DFT results

At the MACE-MPA-0 (machine-learned potential) level, Fe5Te4 [I4/m] (remark: without LO-TO splitting) shows a top zone-centre optical mode of 201 cm-1.
According to r2SCAN, TaCo₂ [#227] (AFM, alternating (001) planes) has a magnetic moment of 0.0 μ_B/atom.
According to HSE06, UCuAs₂ [#129] ((001) biaxial strain, ε = +1%) has an electronic DOS in a window of about ±0.2 eV centered on the Fermi energy of 0.263 states/eV per atom and a spin polarisation in the vicinity of the Fermi level of 35.31 %.
At the HSE06 level, InWN₃ [#26] ((001) biaxial strain, ε = +1%) shows a computed smallest direct gap of 2.011 eV and a median optical excitation energy of 4.748 eV.
At the HSE06 level, Y₅ScGa₂O₂ [#38] (+1.5% shear deformation between [010] and [100]) shows an electronic DOS in a window of about ±0.2 eV centered on the Fermi energy of 0.543 states/eV per atom.
At the MN15-L level, tantalum pentoxide [#12] shows a m_h* (harmonic average over directions) of 1.265 m_0.
According to r2SCAN, Na₂AlH₅ [#123] has an electron effective mass of 0.45 m_0.
According to r2SCAN, TiSiSe [#129] (remark: doubtful: it relaxed to a cell whose proportions differ from the given one's by over 8%) has a lowest zone-center optical phonon frequency (negative if imaginary) of 100.5 cm-1.
At the PBEsol level, ZnSb₂ [#164] shows a volume per atom of 24 A^3/atom.
According to r2SCAN, WMg6 [Fm-3m] has an electronic DOS in a window of about ±0.2 eV centered on the Fermi energy of 1.138 states/eV per atom, a Voigt–Reuss–Hill shear modulus of 28.69 GPa, an E_Hill of 73.62 GPa, a C11 of 78.30 GPa, a C12 of 45.61 GPa and a C44 of 41.81 GPa.
At the PET-OMat-S (machine-learned potential) level, Sc₄Ag₂HgAl [#166] (keeping the Sc₄Ag₂ZnAl lattice) shows a C44 of 30.14 GPa, a Voigt-Reuss-Hill Poisson ratio ν_VRH of 0.334, an aggregate compressional wave velocity V_P of 4.586 km s⁻¹, an isotropic aggregate V_S of 2.292 km s⁻¹ and a θ_D from elastic constants of 282.4 K.
At the r2SCAN level, Mn₂IrCo₂PdAl₂ [#47] shows a magnetic moment of 1.1 μ_B/atom.
According to r2SCAN, strontium peroxide [#139] (remark: doubtful) has a m_h* (harmonic average over directions) of 2.427 m_0.
According to PBEsol, Fe5Pt4Pd [Pmmm] (at 8 GPa) has an electronic DOS in a window of about ±0.2 eV centered on the Fermi energy of 0.631 states/eV per atom, a spin polarisation in the vicinity of the Fermi level of -34.42 % and a largest local spin magnetic moment μ_spin of 2.825 μB.
According to AM05, silver aluminum selenide [#84] has a formation energy per atom of -0.5 eV/atom.
At the PET-OMat-S (machine-learned potential) level, Lu4ScGa5 [P4/mmm] shows a C44 of 53.91 GPa and a Voigt-Reuss-Hill Poisson ratio ν_VRH of 0.350.